| compound | symmetry | case | functional | remark | result |
|---|---|---|---|---|---|
| HgPb₃Se₂Te₂ | No. 65 | +1.2% biaxial strain in the (010) plane | r²SCAN | - | lattice constant a 8.840 Å; lattice constant b 12.95 Å; lattice constant c 4.405 Å; density 8.139 g/cm³; mean distance to the nearest neighbour 3.062 Å; shortest distance from Te to its first shell of neighbours 2.993 Å |
| TiAlO₃ | No. 62 | +3% biaxial strain in the (001) plane | r²SCAN | - | lattice constant a 5.350 Å; lattice constant b 7.314 Å; lattice constant c 4.769 Å; density 4.373 g/cm³; mean distance to the nearest neighbour 1.921 Å; shortest distance from Ti to its first shell of neighbours 2.029 Å |
| FrKNaSb | No. 164 | - | PBEsol | - | lowest optical phonon at the zone centre (negative if imaginary) 30.65 cm⁻¹ |
| CdIn₂SiO₆ | No. 146 | R3 order with 38% unlike pairs | SevenNet-0 (machine-learned potential) | - | energy relative to the R-3 order 13.02 meV/atom |
| Mn₂SeTe | No. 59 | +2% biaxial strain in the (001) plane | PET-OMat-S (machine-learned potential) | not the ground state | energy relative to the unstrained cell 4.279 meV/atom; mean in-plane stress, positive in tension 1.554 GPa |
| Co4Pd4PtNi4 | I4/m | - | PBEsol | - | magnetic moment 0.90 μB per atom |
| Li₂Cu₂CrTe₄ | No. 12 | - | r²SCAN | - | density 5.701 g/cm³; mean distance to the nearest neighbour 2.672 Å; lattice constant a 15.19 Å; lattice constant b 3.925 Å; lattice constant c 7.825 Å; β of the conventional cell 118.6 ° |
| Fe₂Rh₅Pt | No. 139 | +3% biaxial strain in the (001) plane | OFR2 | - | magnetic moment 1.00 μB per atom |
| ScGa₂AlN₄ | No. 25 | - | r2SCAN+rVV10 | doubtful | hole mass (harmonic mean over directions) 1.351 m_e |
| In4AlN4As | R3m | +2.4% uniaxial strain along [0001] | PBEsol | doubtful | energy relative to the unstrained cell 2.513 meV/atom |
| Ag₂CdGeS₃Te | No. 8 | - | r²SCAN | - | computed band gap 0.52 eV |
| Mn2IrIn | F-43m | - | LDA (VWN) | - | magnetic moment 0.27 μB per atom |